Calculations on a parallel bilayer of MoS2 with its upper layer shifted 5/12 of the cell's long diagonal from AbA AbA stacking (at -4% biaxial strain, sites lettered from the bottom, anions in capitals, AbA BcB is at 1/3) with r2SCAN+rVV10 (remark: not checked against measurements) yield a total energy relative to the AbA BcB configuration of 6.88 meV per unit cell, an interlayer gap Δz between the interfacial atomic planes of 3.223 Å and an electrostatic potential jump from the vacuum below to the vacuum above of -26.6 mV.

Calculations on a bilayer of MoSSe (S-Mo-Se from the bottom) on WSe2 with its upper layer shifted 5/6 of the cell's long diagonal from AbA AbA stacking (sites lettered from the bottom, anions in capitals, strained to a common lattice, AbA BcB is at 1/3) with r2SCAN+rVV10 (remark: not checked against measurements) yield a total energy relative to the AbA BcB configuration of 49.69 meV per unit cell, an interlayer gap Δz between the interfacial atomic planes of 3.525 Å and an electrostatic potential jump from the vacuum below to the vacuum above of 654.5 mV.

With r2SCAN+rVV10, we obtain for a bilayer of H-MoSTe (S-Mo-Te from the bottom) on MoSe2 with its upper layer shifted 5/12 of the cell's long diagonal from AbA AbA stacking (sites lettered from the bottom, anions in capitals, strained to a common lattice, AbA BcB is at 1/3) (remark: not checked against measurements) a total energy relative to the AbA BcB configuration of 10.88 meV per unit cell, an interlayer gap Δz between the interfacial atomic planes of 3.166 Å and an electrostatic potential jump from the vacuum below to the vacuum above of 1395.8 mV.

Calculations on a 0°-aligned WSe2/WSe2 bilayer with both layers on AbA sites (ε_biaxial = -1%, registry given bottom first, anions in caps) with r2SCAN+rVV10 (remark: not checked against measurements) yield a total energy relative to the AbA BcB configuration of 66.57 meV per unit cell and an interlayer gap Δz between the interfacial atomic planes of 3.872 Å.

Calculations on a parallel bilayer of H-MoTe2 midway between AbA BcB and AbA CaC stacking (ε_biaxial = +1%, registry given bottom first, anions in caps) with r2SCAN+rVV10 (remark: not checked against measurements) yield a total energy relative to the AbA BcB configuration of 19.44 meV per unit cell and an interlayer gap Δz between the interfacial atomic planes of 3.682 Å.

Calculations on a parallel bilayer of MoSe2 with its upper layer shifted 1/6 of the cell's long diagonal from AbA AbA stacking (at -1% biaxial strain, sites lettered from the bottom, anions in capitals, AbA BcB is at 1/3) with r2SCAN+rVV10 (remark: not checked against measurements) yield a total energy relative to the AbA BcB configuration of 43.11 meV per unit cell, an interlayer gap Δz between the interfacial atomic planes of 3.621 Å and an electrostatic potential jump from the vacuum below to the vacuum above of -7.4 mV.

With r2SCAN+rVV10, we obtain for a parallel bilayer of WS2 with its upper layer shifted 5/12 of the cell's long diagonal from AbA AbA stacking (at +2% biaxial strain, sites lettered from the bottom, anions in capitals, AbA BcB is at 1/3) (remark: not checked against measurements) a total energy relative to the AbA BcB configuration of 8.54 meV per unit cell, an interlayer gap Δz between the interfacial atomic planes of 3.171 Å and an electrostatic potential jump from the vacuum below to the vacuum above of -37.9 mV.

With r2SCAN+rVV10, we obtain for a bilayer of WSSe (S-W-Se from the bottom) in AbA AbA stacking (atomic planes listed from the bottom, A/B/C for anions and a/b/c for cations) (remark: not checked against measurements) a total energy relative to the AbA BcB configuration of 69.83 meV per unit cell, an interlayer gap Δz between the interfacial atomic planes of 3.790 Å and an electrostatic potential jump from the vacuum below to the vacuum above of 1389.4 mV.

Calculations on a parallel bilayer of H-WTe2 on H-MoTe2 midway between AbA BcB and AbA CaC stacking (anion positions in capital letters, lowest plane first, strained to remove the lattice mismatch) with HSE06-D3(BJ) on r2SCAN+rVV10 geometries (remark: not checked against measurements; sensitive to the layer spacing, which this method didn't relax) yield a total energy relative to the AbA BcB configuration of 39.70 meV per unit cell.

Calculations on a bilayer of WSSe (S-W-Se from the bottom) on WSe2 midway between AbA BcB and AbA CaC stacking (sites lettered from the bottom, anions in capitals, strained to a common lattice) with optB86b-vdW (remark: not checked against measurements; sensitive to the choice of valence shells) yield a total energy relative to the AbA BcB configuration of 19.42 meV per unit cell and an interlayer gap Δz between the interfacial atomic planes of 3.226 Å.

Calculations on monolayer MoSe2 capped with one MoSSe layer (Se-Mo-S, S facing up) in AbA CaC stacking order (anion positions in capital letters, lowest plane first, strained to remove the lattice mismatch) with RPA@PBEsol on r2SCAN+rVV10 geometries (remark: not checked against measurements; sensitive to the layer spacing, which this method didn't relax) yield a total energy relative to the AbA BcB configuration of 0.14 meV per unit cell.

Calculations on the H-WSTe/MoSe2 heterobilayer with AbA CaC stacking (top layer Te-W-S from the bottom up) (anion positions in capital letters, lowest plane first, strained to remove the lattice mismatch) with LDA (remark: not checked against measurements) yield a total energy relative to the AbA BcB configuration of -12.55 meV per unit cell, an interlayer gap Δz between the interfacial atomic planes of 3.217 Å, an electrostatic potential jump from the vacuum below to the vacuum above of -1135.8 mV, an interlayer shear mode frequency in the rigid-layer approximation of 19.3 cm⁻¹ and a layer-breathing mode (LBM) frequency for rigid layers of 27.7 cm⁻¹.

Calculations on a bilayer of MoSSe (Se-Mo-S from the bottom) on MoSSe (S-Mo-Se from the bottom) midway between AbA BcB and AbA CaC stacking (sites lettered from the bottom, anions in capitals) with optB86b-vdW (remark: not checked against measurements; sensitive to the choice of valence shells) yield a total energy relative to the AbA BcB configuration of 14.64 meV per unit cell and an interlayer gap Δz between the interfacial atomic planes of 3.337 Å.

With r2SCAN+rVV10, we obtain for a parallel bilayer of WS2 on MoS2 in AbA AbA stacking (sites lettered from the bottom, anions in capitals, strained to a common lattice) (remark: not checked against measurements) a total energy relative to the AbA BcB configuration of 66.45 meV per unit cell, an interlayer gap Δz between the interfacial atomic planes of 3.719 Å and an electrostatic potential jump from the vacuum below to the vacuum above of 13.4 mV.

Calculations on a bilayer of WSSe (S-W-Se from the bottom) on MoSSe (Se-Mo-S from the bottom) in AbA CaC stacking (anion positions in capital letters, lowest plane first, strained to remove the lattice mismatch) with LDA (remark: not checked against measurements) yield a total energy relative to the AbA BcB configuration of -1.98 meV per unit cell, an interlayer gap Δz between the interfacial atomic planes of 2.862 Å, an electrostatic potential jump from the vacuum below to the vacuum above of 124.9 mV, an interlayer shear mode frequency in the rigid-layer approximation of 21.2 cm⁻¹ and a layer-breathing mode (LBM) frequency for rigid layers of 32.0 cm⁻¹.

With r2SCAN+rVV10, we obtain for the H-WSTe/WSe2 heterobilayer with AbA CaC stacking (top layer Te-W-S from the bottom up) (anion positions in capital letters, lowest plane first, strained to remove the lattice mismatch) (remark: not checked against measurements) a total energy relative to the AbA BcB configuration of -6.71 meV per unit cell, an interlayer gap Δz between the interfacial atomic planes of 3.474 Å, an electrostatic potential jump from the vacuum below to the vacuum above of -1345.7 mV, an interlayer shear mode frequency in the rigid-layer approximation of 13.9 cm⁻¹, a layer-breathing mode (LBM) frequency for rigid layers of 24.0 cm⁻¹ and a 2D electron density lost by the bottom layer to the top layer of -4.24 ×10¹² cm⁻².